| Formula | Space group | Case | Method | Remark | Result |
|---|---|---|---|---|---|
| Ba2SrB2O6 | R-3m | - | DFT-PBEsol | - | bulk modulus B_0 83 GPa |
| Pt4Pd6LiAu | I4/mmm | - | MACE-MPA-0 (machine-learned potential) | - | VRH shear modulus G 53.94 GPa; polycrystalline Young's modulus (Hill) 145.5 GPa; elastic stiffness c11 201.7 GPa; elastic stiffness c12 147.1 GPa; elastic stiffness c13 135.4 GPa; elastic stiffness c33 201.8 GPa |
| SrTaPt | P4/nmm | - | SevenNet-l3i5 (machine-learned potential) | doubtful: it relaxed to a cell whose proportions differ from the given one's by over 8% | VRH shear modulus G 18.71 GPa; polycrystalline Young's modulus (Hill) 51.90 GPa; elastic stiffness c11 99.19 GPa; elastic stiffness c12 54.51 GPa; elastic stiffness c13 68.07 GPa; elastic stiffness c33 116.6 GPa |
| Sc2TiZnC | P4/mmm | - | MACE-MPA-0 (machine-learned potential) | - | minimum optical phonon frequency ω_min at the Γ point (imaginary modes negative) 93.11 1/cm |
| Ag3SiF7 | Cm | +4.5% biaxial strain in the (100) plane, other dimensions held | WC | - | theoretical E_g 1.26 eV |
| In5AlSb5As | P3m1 | - | PET-OMAD-S (machine-learned potential) | - | minimum optical phonon frequency ω_min at the Γ point (imaginary modes negative) 24.05 1/cm; Tr(κ_L)/3 at 300 K 7.775 W m⁻¹ K⁻¹; in-plane (⊥ c) lattice thermal conductivity at 300 K 8.341 W m⁻¹ K⁻¹; κ_ph ∥ c at 300 K 6.645 W m⁻¹ K⁻¹; average lattice thermal conductivity of the isotopically pure crystal at 300 K 7.815 W m⁻¹ K⁻¹ |
| Na2PbSe2O8 | R-3m | - | MACE-MPA-0 (machine-learned potential) | - | elastic stiffness c11 57.30 GPa; elastic stiffness c12 36.12 GPa; elastic stiffness c13 25.58 GPa; elastic stiffness c33 83.63 GPa; elastic stiffness c44 0.11 GPa |
| Ba2YO4 | I4/mmm | - | AM05 | - | DOS within ~0.2 eV of E_F 1.319 states/eV per atom |
| Cd2YAsO6 | R3 | - | GW (G0W0@r²SCAN) | - | theoretical lowest direct bandgap 3.601 eV |
| LaInO3 | P6_3/mmc | -2.4% biaxial strain in the (0001) plane | M06 | - | theoretical E_g 3.99 eV |
| K2LiI2Br | Immm | - | DFT-PBEsol | - | minimum optical phonon frequency ω_min at the Γ point (imaginary modes negative) -135.3 1/cm; relative permittivity ε_r (electronic contribution, averaged over directions) 3.112; directionally averaged long-wavelength refractive index 1.764 |
| HfSn3S3Se5 | P3m1 | +1% uniaxial strain along [11-20] | HSE06+D3(BJ) | - | V/N 23.5 A^3/atom |
| Ca2MgPd2 | Immm | +1.6% biaxial strain in the (001) plane | HSEsol | - | DOS within ~0.2 eV of E_F 0.352 states/eV per atom; strain energy 3.844 meV/atom; average in-plane stress (tensile positive) 1.792 GPa |
| La2GeTiO6 | R-3 | - | MS0 | - | V/N 13.5 A^3/atom |
| Cd3SnS4 | P4/mmm | - | PET-OMAD-S (machine-learned potential) | - | VRH shear modulus G 31.38 GPa; polycrystalline Young's modulus (Hill) 82.17 GPa; elastic stiffness c11 108.4 GPa; elastic stiffness c12 60.19 GPa; elastic stiffness c13 43.44 GPa; elastic stiffness c33 135.7 GPa |
| NiTe | R-3m | +1% uniaxial strain along [1-100] | r²SCAN+D3(BJ) | - | DOS within ~0.2 eV of E_F 0.660 states/eV per atom; average band velocity magnitude at E_F 5.162 10⁵ m/s; strain energy 0.495 meV/atom; applied uniaxial stress (σ > 0 for tension) 0.734 GPa |
| W7Ge | Pm-3 | on the lattice of V7Ge | DFT-PBEsol | - | ρ(300 K) 23.9 μΩ cm |
| Pb4SSe2Te | R3m | +3% biaxial strain in the (11-20) plane, other dimensions held | DFT-HSE06 | - | theoretical E_g 1.07 eV |
| ScPt2Zn2Ga2 | R-3m | - | DFT-r2SCAN | - | V/N 16.2 A^3/atom |
| MoN2 | P6_422 | - | BEEF-vdW | - | V/N 20.9 A^3/atom |
| MnCoZn4 | P4/mmm | - | SevenNet-l3i5 (machine-learned potential) | doubtful: it relaxed to a cell whose proportions differ from the given one's by over 8% | enthalpy of formation 0.01 eV/atom |
| InS | R-3m | +4.5% shear strain between [11-20] and [0001] | HSE06+D3 | - | mean NN distance 2.516 Å; shortest bond length from S to its first coordination sphere 2.516 Å; longest S bond length in the first coordination shell 2.518 Å |
| Ta2PtPd | Cmmm | - | BEEF-vdW | - | minimum optical phonon frequency ω_min at the Γ point (imaginary modes negative) 58.90 1/cm |
| Zn2SiO4 | Cmmm | - | DFT-r2SCAN | - | average electron effective mass 0.28 mₑ |
| NbAg4 | I4/m | -3% biaxial strain in the (001) plane | DFT-r2SCAN | - | relative change in the (001) interplanar spacing 4.119 % |
| Cs3KRb2Au3I3 | Cm | - | r²SCAN+D3(BJ) | doubtful | orientationally averaged effective hole mass (harmonic average) 7.353 mₑ |
| SrCa3Cu2 | P4mm | - | DFT-HSE06 | - | DOS within ~0.2 eV of E_F 0.684 states/eV per atom |
| NiAl4Si | P4/mmm | - | DFT-HSE06 | doubtful; without LO-TO splitting | highest Γ-point phonon frequency 350 1/cm |
| Ag2HgGeS2Te2 | C2 | -1.5% uniaxial strain along [010] | MACE-MPA-0 (machine-learned potential) | - | minimum optical phonon frequency ω_min at the Γ point (imaginary modes negative) 23.56 1/cm |
| AlGaNP | P1 | - | r²SCAN+D3(BJ) | - | highest Γ-point phonon frequency of the simulation cell 681.9 1/cm; enthalpy of mixing ΔH_mix from the R3m end members Al2NP and Ga2NP -21.19 meV/atom |
| Cd2Pd3Si | R-3m | - | DFT-r2SCAN | - | V/N 16.5 A^3/atom |
| In2O | P63mc | - | r²SCAN+rVV10 | - | V/N 19.4 A^3/atom |